Calculated properties

At the a mean-field microkinetic model on RPBE//rev-vdW-DF2 (worse than guessing on published processes) level, thermal ALD of RuAl on Al-terminated RuAl(100) from Ru(tmm)(CO)3, then AlH(CH3)2 (doses: 10 Pa for 2 s then 100 Pa for 10 s, with 5 s purges, tmm: trimethylenemethane) (remark: this model missed its lab check; growth from the precursor alone may be false; the model has no sink for the precursor's carbon, so any that stays limits growth; the cycles deposit an excess of the co-reactant's metal, with solid C favoured; the co-reactant alone keeps depositing its own metal) shows a net Al atom uptake per ALD cycle at 400 °C of 430 atoms/nm² and a net Ru atom uptake per ALD cycle at 400 °C of 0.00 atoms/nm².